Calculated properties

According to HISS, the (010) surface of Zr2CoGe (P21/m) (11.2 Å film) has a calculated electronic band gap of 0.0 eV.

At the GGA-PBEsol level, the neutral point defect V_Pt (site 6 of 7) in Ni3Pt13 (Amm2) (supercell of 32 atoms, under nickel-rich conditions) shows a defect formation enthalpy ΔH_f of 1.4 eV.

At the HSE level, the neutral point defect In_Ga (site 1 of 2) in Al2Ga3InN6 (P2) (24-atom supercell, referenced to the pure elements) (remark: doubtful: it includes the strain energy of another functional's geometry) shows a defect formation enthalpy ΔH_f of 1.7 eV.

According to WC, the neutral point defect V_Co in C15 Co2Zr (Fd-3m) (24-atom simulation cell) has a density of states N(E) averaged over approximately E_F ± 0.4 eV of 1.321 states/eV per atom.

At the HSE level, the point defect Sc_Ga in IGZO (R3m) (1 out of 7) shows a calculated widest gap in the density of states around E_F of 3.120 eV and a calculated energy gap between occupied and unoccupied states of 3.120 eV. Measurements on undoped InGaZnO4 (R-3m) find a band gap of 3.5 eV (single crystal).

At the HSE level, the neutral point defect V_Ir in Ir3HfB4 (P-3) (48-atom simulation cell) shows a density of states N(E) averaged over approximately E_F ± 0.4 eV of 0.168 states/eV per atom.

At the GGA-PBEsol level, Ga5Sb3Se3 (Pmm2) shows a ΔH_f of -0.3 eV/atom.

According to optB88-vdW, V2WTaS8 (P3m1) has a density of states N(E) averaged over approximately E_F ± 0.4 eV of 0.416 states/eV per atom, a spin polarisation near the Fermi level of -14.63 % and a maximum atom-resolved spin moment of 0.854 μ_B.

According to optB88-vdW, Se substituting for S (next to 6 Sr) in Sr3CaS4 (P4/mmm) (1 in 16) has a calculated widest gap in the density of states around E_F of 2.712 eV and a calculated energy gap between occupied and unoccupied states of 2.712 eV.

At the r2SCAN+rVV10 level, the point defect B_Se (site 3 of 3) in hafnium triselenide (P21/m) (1 out of 24) (remark: doubtful: it includes the strain energy of another functional's geometry) shows a substitution energy of 4.3 eV.

At the AM05 level, a neutral Cs vacancy (next to 7 Au) in Cs4Au3Ag (Pmm2) (32-atom cell) (remark: doubtful) shows a net spin magnetisation per cell of 0.250 μ_B and a maximum atom-resolved spin moment of 0.042 μ_B.

At the GGA-PBEsol level, silver aluminum sulfide (010) (Pna21) (thickness t = 3.9 Å) shows an E_surf of 0.5 J m-2.

According to rVV10, a 2D sheet of TeSe2 (C2/m) (1-layer) has an electron affinity of 4.1 eV.

According to PBEsol+D3(BJ), Au3Cu5 (Cmmm) has a calculated electronic band gap of 0.0 eV.

According to r²SCAN, a (010) film of SiS2 (about 12 Å thick, with Te for the outermost S) has a VBM depth below vacuum of 6.0 eV.

At the r²SCAN level, Ni2Co (C2/c) shows a density of states N(E) averaged over approximately E_F ± 0.2 eV of 0.890 states/eV per atom, a spin polarisation near the Fermi level of -69.10 % and a maximum atom-resolved spin moment of 2.010 μ_B.

According to GGA-PBEsol, MgTaRh2 (I4/mmm) has a ΔH_f of -0.5 eV/atom.

According to r2SCAN+rVV10, the point defect Cu_Cd in Zn4CdO5 (I-4m2) (1 out of 5) (remark: doubtful: the run may have ended in a false, metastable or unconverged electronic or spin state) has a calculated widest gap in the density of states around E_F of 0.519 eV and a calculated energy gap between occupied and unoccupied states of 0.000 eV.

At the r²SCAN level, CaAg2Si2 (I4/mmm) shows an a-axis length of 4.252 Å and a unit-cell edge length c of 10.54 Å.

According to r²SCAN, the point defect Hf_Ti (site 2 of 2) in Ti3La4O12 (R-3) (1 out of 6) (remark: doubtful) has a substitution energy of -0.6 eV.

According to HSE, the neutral point defect V_C in AuMn4C2As (P-6m2) (32-atom simulation cell) has a density of states N(E) averaged over approximately E_F ± 0.4 eV of 0.376 states/eV per atom, a spin polarisation near the Fermi level of -17.95 %, a net spin magnetisation per cell of 49.73 μ_B and a maximum atom-resolved spin moment of 3.541 μ_B.

According to BEEF-vdW, a neutral In interstitial in Sc6InS4 (P21/m) (44-atom cell, from the pure elements) (remark: doubtful: it includes the strain energy of another functional's geometry) has a defect formation enthalpy ΔH_f of 3.6 eV.

According to WC, MnAg2MgO4 (P2/m) has a maximum atom-resolved spin moment of 2.767 μ_B.

At the HSE level, the point defect Fe_V in VHf2Te6 (P-1) (1 out of 4) shows a density of states N(E) averaged over approximately E_F ± 0.4 eV of 0.234 states/eV per atom, a spin polarisation near the Fermi level of 35.74 %, a net spin magnetisation per cell of 8.869 μ_B and a maximum atom-resolved spin moment of 3.551 μ_B.